First-principles data

Mg-Y-Co compound MgY2Co2 [Immm], at 1.5 GPa by HSE06 (remark: without LO-TO splitting) -> highest-frequency Γ mode without LO–TO splitting 275 cm⁻¹
HfTa2SiC4 [P3m1] by HSE06 (remark: without LO-TO splitting) -> highest-frequency Γ mode without LO–TO splitting 806 cm⁻¹
cadmium diarsenide [Pna2_1] by PBEsol (remark: without LO-TO splitting) -> highest-frequency Γ mode without LO–TO splitting 259 cm⁻¹
columbium carbide [P-6m2] by PBEsol (remark: without LO-TO splitting) -> highest-frequency Γ mode without LO–TO splitting 515 cm⁻¹ [measured: NbC (Fm-3m): zone-centre TO phonon 17 THz (zone-centre optical mode, TO and LO not distinguished)]
Sc8Zr2ZnIn [I4/mmm] by MACE-MPA-0 (machine-learned potential) (remark: without LO-TO splitting) -> highest-frequency Γ mode without LO–TO splitting 198 cm⁻¹
cesium lead thallium chloride (CsPbTlCl6) [P312] by PBEsol (remark: without LO-TO splitting) -> highest-frequency Γ mode without LO–TO splitting 236 cm⁻¹
Rb2Li2CaZnSe4 [C222] by PBEsol (remark: without LO-TO splitting) -> highest-frequency Γ mode without LO–TO splitting 400 cm⁻¹
diiron carbide [I4/mcm], on the lattice of Fe2B by SevenNet-l3i5 (machine-learned potential) (remark: without LO-TO splitting) -> highest-frequency Γ mode without LO–TO splitting 267 cm⁻¹
Lu2S2Te [Immm] by PET-OMat-S (machine-learned potential) (remark: without LO-TO splitting) -> highest-frequency Γ mode without LO–TO splitting 308 cm⁻¹
AuLaSeTe [R-3m], on the lattice of LaAgSeTe by r²SCAN (remark: without LO-TO splitting) -> highest-frequency Γ mode without LO–TO splitting 167 cm⁻¹
gallium aluminum nitride (GaAl3N4) [R3m], at 12 GPa by r²SCAN (remark: without LO-TO splitting) -> highest-frequency Γ mode without LO–TO splitting 894 cm⁻¹
Ca4PBiBr2 [P2/m] by PET-OMAD-S (machine-learned potential) (remark: without LO-TO splitting) -> highest-frequency Γ mode without LO–TO splitting 250 cm⁻¹
BaPbW2O8 [I-4m2] by HSE06 (remark: without LO-TO splitting) -> highest-frequency Γ mode without LO–TO splitting 985 cm⁻¹
tin(II) oxide [Pmn2_1], +0.75% shear strain between [100] and [010] by rVV10 (remark: without LO-TO splitting) -> highest-frequency Γ mode without LO–TO splitting 460 cm⁻¹
Tl4SbBi3 [P-43m], on the lattice of In4SbBi3 by AM05 (remark: without LO-TO splitting) -> highest-frequency Γ mode without LO–TO splitting 147 cm⁻¹
V-Ni-Pd compound V4NiPd [Cmmm], +1.5% biaxial strain in the (001) plane by PBEsol (remark: without LO-TO splitting) -> highest-frequency Γ mode without LO–TO splitting 296 cm⁻¹